[r2SCAN on HSE06 geometries] sinoite (Si2N2O), antisite N on the O sublattice (NO), charge 0, spin 1/2, about Cs symmetry, nucleus: Si with 1 O at 1.62 Å and 3 N at 1.72 to 1.73 Å, 3.87 Å from the atom with the most spin, mean of 2 alike: net unpaired spin inside the atomic Voronoi polyhedron = 0.000 electrons
[harmonic transition-state theory on RPBE//rev-vdW-DF2] reaction Ru(dmbd)(CO)2* → Ru(CO)2* + dmbd* on Al-terminated RuAl(100), dmbd: 2,3-dimethylbutadiene (remark: the saddle is mainly another motion than the bond's breaking): log₁₀ of the forward rate constant kf (s⁻¹) at 200 °C = 4.9, log₁₀ of the forward rate constant kf (s⁻¹) at 300 °C = 6.2, log₁₀ of the forward rate constant kf (s⁻¹) at 400 °C = 7.2, log₁₀(k_−1/s⁻¹), reverse step, per site with θ = 1 for each reacting adsorbate, T = 300 °C = -2.5
[DD-r2SCAN] β-Si3N4, Pt interstitial (Pt(i)), global-minimum configuration found for each charge state (remark: the supercell may bias an open shell's anisotropy; not checked against measurements): dE_f/dε_∥ ((001) biaxial strain, tension positive, charge state +1, EF = E_VBM) = -129 meV/%, dE_f/dε for uniaxial stress ∥ [100] (ε > 0 in tension, q = +1, EF = E_VBM, min. over orientations) = -114 meV/%, max ∂E_form/∂ε for [100] uniaxial stress, tension positive, maximum taken over orientations, charge state q = +1, εF = VBM = 47 meV/%
[PBE0-D3(BJ)] gaseous [Mg(OH)2]2: shortest Mg-O bond length (center to ligand) = 1.793 Å, longest center-to-ligand Mg-O distance = 1.934 Å, IAO atomic charge at the Mg centre = 1.70 e, atoms-in-molecules (AIM) charge of the central Mg atom = 1.76 e, interatomic distance between the two central atoms = 2.893 Å
[LAK + Boltzmann transport] fcc Cu(111) with an ordered adlayer of one H atom per primitive surface cell, primitive surface cell (remark: the same calculation in r2SCAN missed its lab check; the layer's order was imposed; the layer has no moiré or disorder to scatter from): 1 − p, with p the Fuchs specularity parameter (0 for specular reflection) = 0.203, resistivity size-effect coefficient per surface, Δρ × t, thick-film limit = 2.38 μΩ cm nm
[ωB97X-D3(BJ)] gaseous SiCl2(OSiH3), name: dichloro(siloxo)silicon: maximum Hirshfeld atomic spin population for Cl = 0.12, Hirshfeld spin population on the siloxo ligand = 0.08
[rev-vdW-DF2] CH3CH adsorbed on Mo(110): q_Bader(ads) = -0.76 e, ΔΦ_ads at an area of 1.12 nm² per adsorbate = -0.40 eV, highest harmonic vibrational frequency of the adsorbate = 3001 cm^-1
[HSE06 (partly with r2SCAN force constants) + T-matrix and Boltzmann transport] cubic diamond (C), Si on a lattice site (SiC), neutral point defects, number density 1·10²⁰ cm⁻³ (remark: the same calculation in r2SCAN missed its lab check): defect contribution to the mean phonon scattering rate at 4 THz = 0.15 ns⁻¹, defect contribution to the mean phonon scattering rate at 6 THz = 0.85 ns⁻¹, defect contribution to the mean phonon scattering rate at 8 THz = 3.4 ns⁻¹, defect contribution to the mean phonon scattering rate at 12 THz = 77 ns⁻¹, defect contribution to the mean phonon scattering rate at 16 THz = 160 ns⁻¹, defect contribution to the mean phonon scattering rate at 24 THz = 91 ns⁻¹
[r2SCAN] amorphous InGaZnO4 (cooled at 270 K/ps), In atom (with a share of the trapped electrons; neighbours O at 2.10, 2.19 and 2.23 Å; nearest metal Zn at 2.65 Å; 2.6 Å from the defect) at interstitial H (charge -1; as a hydroxyl; nearest metals Ga at 2.4 Å, In at 2.6 Å, In at 2.6 Å, Zn at 3.0 Å and Ga at 3.2 Å) (remark: such values missed their lab check, which had only other elements; a learned potential made the glass; it may ionize in a larger cell; metals trap two of the electrons, and in HSE06 such forms are almost never as stable as charge +1; includes a lasting rearrangement of the glass): QCC C_Q for In-115 = 292 MHz, asymmetry ηQ of the quadrupole coupling tensor = 0.68
[r2SCAN] interface-adjacent O vacancy in the SiO2/4H-SiC(1-100) heterostructure, 5.5 Å from interface 2 in a-SiO2, coordinated by 2 Si (remark: one site in one model; the same calculation in HSE06 missed its lab check): effective electron correlation energy, U_eff, of the defect in charge state +1 = -1.01 eV
[harmonic transition-state theory on optB88-vdW//rev-vdW-DF2] elementary step Si3H8* → SiH3SiH2SiH2* + H* on the Si-terminated (011) surface of MnP-type RhSi (axes b < a < c) (remark: the same calculation in rev-vdW-DF2 missed its lab check on barriers; it probably has a faster way to split; no saddle, as the path falls straight to the products): log₁₀ of the forward rate constant kf (s⁻¹) at 200 °C = 13.0, log₁₀ of the forward rate constant kf (s⁻¹) at 300 °C = 13.1, log₁₀ of the forward rate constant kf (s⁻¹) at 400 °C = 13.1, log₁₀(k_−1/s⁻¹), reverse step, per site with θ = 1 for each reacting adsorbate, T = 300 °C = 3.4, log₁₀ of the surface reaction probability per collision from the gas phase at 300 °C = 0.0
[PBEsol ΔSCF on r2SCAN+rVV10 geometries] bare InP(110), Cl atom (bonded to Hf, and to In of the surface; one of 2 alike) of intact adsorbed HfCl4, coverage 0.68 per nm² (remark: its lab check passed, but had no case like this): binding energy Eb of the chlorine 2p3/2 level with respect to the vacuum level of the surface without adsorbates (calibrated to one measured line) = 203.82 eV